Computed values

When the reaction N-Zr(NH2)(NMe2)2* + NH3 → N-Zr(NH2)2(NMe2)* + HNMe2 (co-reactant's ligand exchange; following N-H* + Zr(NMe2)4 → N-Zr(NMe2)3* + HNMe2 and then N-Zr(NMe2)3* + NH3 → N-Zr(NH2)(NMe2)2* + HNMe2; the grafted Zr is bonded to one NH and one NH2 of the surface) on β-Si<sub>3</sub>N<sub>4</sub>(0001) slab with 6.0 NH<sub>2</sub> and 6.0 NH surface sites per nm² (simulation box cross-sectional area: 1.50 nm2) is calculated with transition-state theory on r2SCAN+rVV10 (remark: this method missed its lab check on barriers; the products lie above the transition state), the lg(r/s⁻¹) per vacant site for reaction from the gas phase at 100 °C and 1 Torr is -0.5, the lg(r/s⁻¹) per vacant site for reaction from the gas phase at 200 °C and 1 Torr is 0.1, the lg(r/s⁻¹) per vacant site for reaction from the gas phase at 300 °C and 1 Torr is 0.5, the lg(r/s⁻¹) per vacant site for reaction from the gas phase at 400 °C and 1 Torr is 0.8, the log10(k/s⁻¹) from the adsorbed state at 100 °C is 3.5 and the log10(k/s⁻¹) from the adsorbed state at 200 °C is 5.6.
We ran r2SCAN on HSE06 geometries on Al-site Pd in α-aluminium oxide in R-3c, rhombohedral (charge 0, spin 1/2, about C1 symmetry, nucleus: Pd with 6 O at 1.98 to 2.14 Å, part of the defect and with the most spin) (remark: transition-metal guests' couplings missed their lab check; the orbital term is left out, and may be large) and found that its dipolar ¹⁰⁵Pd hyperfine coupling constant T (A∥ = A<sub>iso</sub> + 2T) is -36.7 MHz.
When the 13 O atoms (those within 4 Å of the defect) at interstitial H (charge -1; as H on metal; nearest metals Zn at 1.6 Å, Zn at 1.7 Å, Zn at 2.7 Å, Zn at 2.9 Å and Zn at 3.0 Å) in amorphous ternary oxide containing gallium and zinc in a mole ratio of 1 to 5 is calculated with r2SCAN (remark: not checked against measurements; a learned potential made the glass; usually not the lowest form at this charge; includes a lasting rearrangement of the glass; without the cell's charged background, about 0.2 eV higher per unit of positive charge), the mean initial-state chemical shift in O 1s binding energy with respect to the same sites in the defect-free host is -0.14 eV.
When a pair made of substitutional B and substitutional Mg in cubic diamond (carbon) (charge 0, spin 1/2, about Cs symmetry, nucleus: C with 4 C at 1.53 to 1.55 Å, 2.33 Å from the atom with the most spin) is calculated with HSE06, the isotropic ¹³C hyperfine coupling constant is 28.0 MHz, the ¹³C anisotropic hyperfine parameter b (A∥ = a + 2b) is 5.07 MHz, the N↑ − N↓ in the atom's Voronoi cell is 0.037 electrons, the local s-channel spin population (PAW-sphere projection) is 0.005 electrons and the atomic p spin population ρ<sub>p</sub> (PAW sphere) is 0.025 electrons.
We ran ωB97M-V/C-PCM//B3LYP-D4 on the aqueous cleavage of the Ti-O bond of Ti(OH)3-OTi(OH)3 (a cluster model of TiO2) by acid hydrolysis with H3O⁺ (no further explicit waters, etchant at 1 mol/L, hydrolysis) (remark: this method missed its lab check; the change with temperature is unreliable; the metal has fewer neighbors than in many solids, so may react far more easily than its film; the metal may hold too few waters; with so few waters the barrier may be far off; ωB97M-V's barriers on metals are below measured ones; forms with a further bridge, which can be much lower, were left out) and found that its log10(k<sub>Eyring</sub>/s⁻¹) per bond at 80 °C with 1 mol/L etchant is 2.6 and its log10(k<sub>Eyring</sub>/s⁻¹) per bond at 160 °C with 1 mol/L etchant is 4.4.
When the reaction Si-N + H2 → Si-H + H-N of one molecule with one Si-N bond in Hf<sub>2</sub>Si<sub>2</sub>O<sub>5</sub>N<sub>2</sub> in non-crystalline form (at one 1.68 Å bond picked as typical, with the attacked Si bonded to 2 O and 2 N, and the leaving N to 2 Si and 1 Hf at angles of 126° and 134° to the bond) is calculated with PBE0-D3(BJ) on r2SCAN+rVV10 geometries (remark: a learned potential made the glass; the attacked bond doesn't fully break), the calculated Γ-point electronic gap of the cell in the reaction's final state is 5.36 eV.
When SiBr<sub>3</sub>I/C54-TiSi<sub>2</sub>(131) (Si/Ti-terminated, axis convention a < b < c) is calculated with optB88-vdW//rev-vdW-DF2 (remark: the same calculation in rev-vdW-DF2 missed its lab check on binding energies; an adsorbate has partly split; some starts fell apart, so it may be short-lived), the harmonic free energy of adsorption at 10 Pa and 200 °C is -1.29 eV, the harmonic free energy of adsorption at 10 Pa and 300 °C is -1.03 eV and the harmonic free energy of adsorption at 10 Pa and 400 °C is -0.78 eV.
We ran r2SCAN+rVV10//rev-vdW-DF2 on SiH<sub>3</sub>Cl* dissociation into SiH<sub>3</sub>* and Cl* on Si-terminated TaSi<sub>2</sub>(10-12) with 7.9 preadsorbed Br atoms per nm² (slab area 1.53 × 10⁻¹⁴ cm² per cell) (remark: the same calculation in rev-vdW-DF2 missed its lab check on clean surfaces' barriers; the surface itself rearranges; the layer rearranges into a lower form than its reference; an adsorbed state may be short-lived; the layer has a lower arrangement that the search missed; the layer rearranges into a higher form than its reference, and a lower one may exist; may include a further rebuilding of the surface) and found that its activation energy of the reverse reaction from the separately adsorbed products is 0.85 eV.
When an O atom (bonded to H and C, and to Rh of the surface) of intact adsorbed tBuOH on Rh(111) (clean surface) (surface concentration Γ = 1.01 nm⁻²) is calculated with r2SCAN on r2SCAN+rVV10 geometries, the Q<sub>Bader</sub> of O (ground state) is -1.16 e, the Bader charge on O in the core-hole state, including the charge of the hole is -0.80 e and the ΔN<sub>Bader</sub> of the adsorbate (core-hole state minus ground state, overestimates charge transfer) is 0.42.
When Al-site Bi in rhombohedral lanthanum aluminum oxide in R-3c, rhombohedral (energetically preferred configuration in each charge state) is calculated with HSE06 (remark: rough, as the host's stress is far from linear; not checked against measurements), the minimum eigenvalue of the elastic dipole tensor P(q = +2), electron chemical potential at the VBM (positive for a defect that expands the host) is 22.1 eV, the intermediate principal value of the elastic dipole tensor (positive = expansive) for charge state +2, Fermi level at the VBM is 25.4 eV and the P<sub>max</sub>(q = +2, E<sub>F</sub> = E<sub>VBM</sub>), largest eigenvalue of the elastic dipole tensor (positive = expansion) is 25.4 eV.
When gaseous Ni(OH)(hfac)⁻ (doublet, anion of: (hexafluoroacetylacetonato)(hydroxo)nickel) is calculated with r2SCAN-D4//ωB97X-D3(BJ), the electronic energy of the S = 3/2 state relative to the S = 1/2 state is 0.15 eV.
We ran r2SCAN on Li diffusing interstitially in vanadium mononitride in P-6m2, hexagonal (remark: a structure wasn't relaxed in its final electronic state) and found that its Bader charge on Li in the most stable configuration is 0.75 e, its magnetic moment of the lithium atom in the minimum-energy configuration is 0 Bohr magnetons, its relaxation volume in the lowest-energy state is 6.3 Å³, its d<sub>min</sub>(Li-N) in the lowest-energy configuration is 1.66 Å and its d<sub>min</sub>(Li-V) in the lowest-energy configuration is 2.13 Å.
When the aqueous cleavage of the Si-Sb bond of SiF3-SbH2 (a cluster model of antimony-doped silicon) by F⁻ (with 3 extra explicit water molecules and 1 M etchant, via an associative route) is calculated with ωB97M-V/SMD//B3LYP-D4 (remark: this method missed its lab check), the Gibbs free energy of the reactant complex relative to the separated reactants at 25 °C is 33.7 kJ/mol, the ΔG of the first intermediate (adduct) vs. separated reactants at 25 °C is -16.7 kJ/mol, the ΔG‡(TS2) with respect to the separated reactants for Si–O bond formation at 25 °C is 2.8 kJ/mol, the relative free energy at 25 °C of the adduct formed as the second intermediate, with the sum of the isolated reactants set to zero is -6.3 kJ/mol, the G(TS3, Si-Sb breaking) − ΣG(isolated reactants) at 25 °C is 13.0 kJ/mol and the free-energy change for forming the third intermediate (cleaved bond, new group at the reaction centre) from the separated reactants at 25 °C is -5.1 kJ/mol.
We ran rev-vdW-DF2 on the band of the bend of OH bonded to Si (mixed with the rock of CH3 bonded to N; the higher in wavenumber of 2 such; one mode per cell) at the reacting site after the step O-HfCl3* + MeNH2 → O-HfCl2(NHMe)* + HCl (earlier: HfCl4 binds at O-H and loses Cl as HCl) on α-cristobalite SiO<sub>2</sub>(101) with a single-silanol density of 4.9 nm⁻² (computational cell 1.6 nm² in area) (remark: not checked against measurements; the product may have lower forms) and found that its out-of-plane IR intensity per cell is 12 km/mol.
When the gas-phase reaction Zn(C5Me5)2 → Zn(C5Me5) + C5Me5 is calculated with a collision-limit estimate on ωB97M(2)//PBE0-D3(BJ) (remark: not checked against measurements), the log10(k∞,max/s⁻¹) at 200 °C is -7.3, the log10(k∞,max/s⁻¹) at 300 °C is -2.6 and the log10(k∞,max/s⁻¹) at 400 °C is 0.7.
When Bi substituted at the Mo position in non-crystalline Mo<sub>2</sub>C (mean value over the sites sampled) is calculated with r2SCAN (remark: not checked against measurements; a learned potential made the glass; some hops end in hardly any well; only 2 sites gave a value; sites were chosen for an easy hop of the host's atom), the vacancy-mediated migration barrier into an adjacent Mo vacancy is 0.65 eV.
When W diffusion along the Rh(111)/Si-terminated 3C-SiC(111) coincidence interface (4:3 heterointerface supercell, azimuthal angle 30°, misfit strain of 0.7% and 0.7% accommodated in SiC) is calculated with PBEsol (remark: the same calculation in r2SCAN missed its lab check; an idealized interface), the migration energy of the W–vacancy pair on Rh sites along [-101] is 2.55 eV and the migration energy of the W–vacancy pair on Rh sites along [1-21] is 2.55 eV.
We ran LDA on Be/Ge co-substituted wurtzite AlN with cation-site fractions of 25% Be and 25% Ge (zero stress, one Al<sub>24</sub>Be<sub>12</sub>Ge<sub>12</sub>N<sub>48</sub> SQS supercell, coherent switching path through the planar layered-hexagonal structure) (remark: the same calculation in r2SCAN+rVV10 missed its lab check; real films switch at far lower fields) and found that its intrinsic coercive field from the maximum slope of the switching path, forward is 35.6 MV/cm and its intrinsic switching field from the maximum slope of the energy path, backward is 34.7 MV/cm.
When the reaction La-O + NH3 → La-NH2 + H-O of one molecule with one La-O bond in La<sub>2</sub>Hf<sub>2</sub>O<sub>7</sub> in non-crystalline form (at one 2.43 Å bond picked for a low transition state, with the attacked La bonded to 5 O, and the leaving O to 1 Hf and 2 La at angles of 118° and 129° to the bond, at the transition state) is calculated with r2SCAN+rVV10 (remark: a learned potential made the glass; other bonds change too; the attacked bond doesn't fully break), the attacked-La Bader charge is 2.13 e, the partial charge (Bader) on the leaving O is -1.33 e, the q<sub>Bader</sub>(N of the molecule) is -1.39 e and the Bader charge on the transferred H atom is 0.55 e.
We ran HISS on interstitial C near the interface of nitrided SiO2 on the polar faces of 4H-SiC (0.6 Å into the amorphous SiO2 from interface 2, the C face, (000-1), of 4H-SiC against nitrided SiO2, bonded to 2 C at charge +2, bonded to 1 C + 3 Si at charge -2, Fermi level at the VBM of 4H-SiC, against graphite) (remark: one site in one model; includes a wider rearrangement of the stack; its depth differs with its charge; not checked against measurements) and found that its ΔH<sub>f</sub> (q = +2) is 0.58 eV and its ΔH<sub>f</sub> (q = -1) is 5.29 eV.
When an extra Ge atom in amorphous Zr2Al2O7 (charge +3, mean over cells' lowest sites) is calculated with r2SCAN (remark: this method missed its lab check; a learned potential made the glass), the distance between Ge and the closest atom is 1.85 Å.
When As on Si's site next to Pt on Si's site in diamond cubic Si in Fd-3m (net spin 0 μB at charge +1 and 1 μB at charge 0) is calculated with r2SCAN + one-dimensional multiphonon theory with HSE06 coupling (remark: from an extrapolated curve; other routes probably dominate; such values missed their lab check badly, and real capture can be far faster), the direct NMP electron capture cross section, 300 K, charge state +1 is 3e-20 cm² and the hole capture cross-section σ<sub>p</sub> at 300 K via direct multiphonon emission, defect charge q = 0 before capture is 2.1e-17 cm².
When the reaction Nb-O + HF → Nb-F + H-O of one molecule with one Nb-O bond in amorphous Nb2O5 (at one 2 Å bond picked as typical, with the attacked Nb bonded to 6 O, and the leaving O to 2 Nb at an angle of 163° to the bond, before the molecule comes) is calculated with r2SCAN+rVV10 (remark: a learned potential made the glass), the attacked-Nb Bader charge is 2.87 e and the partial charge (Bader) on the leaving O is -1.13 e.
When the reaction Ni(CH3N(CH3)CH2C(CH3)O)(dmap)* → Ni(dmap)* + CH3N(CH3)CH2C(CH3)O* on Ni(111) (dmap: 1-dimethylamino-2-propoxide) is calculated with optB88-vdW//rev-vdW-DF2 (remark: the same calculation in rev-vdW-DF2 missed its lab check; no saddle was found on the path), the peak energy of the proposed reaction pathway with respect to the adsorbed reactant is 0.57 eV.